Simulation summary

Compound; Space group; Method; Remark; Result
alpha-phosphorus(V) nitride; No. 15; DFT-r2SCAN; -; "vibrational free energy at 50 K 119 meV atom⁻¹; vibrational free energy at 100 K 118 meV atom⁻¹; vibrational free energy at 200 K 114 meV atom⁻¹; vibrational free energy at 298 K 105 meV atom⁻¹; vibrational free energy at 600 K 51 meV atom⁻¹; vibrational free energy at 1000 K -68 meV atom⁻¹"
Ag2GeO3 (silver metagermanate); No. 36; DFT-r2SCAN; signs depend on the cell's orientation; "piezoelectric matrix element d15 (strain-charge form) -0.5 pC/N; piezoelectric matrix element d24 (strain-charge form) 1.8 pC/N; piezoelectric matrix element d31 (strain-charge form) 13.8 pC/N; piezoelectric matrix element d32 (strain-charge form) 6.2 pC/N; piezoelectric matrix element d33 (strain-charge form) -27.0 pC/N"
Sr2SeO5; No. 107; DFT-r2SCAN; -; average volume per atom 14.8 Å³/atom
SnSe2 (stannic selenide); No. 122; r2SCAN+rVV10; -; specific heat at constant volume at 298 K 0.258 kJ/(kg K)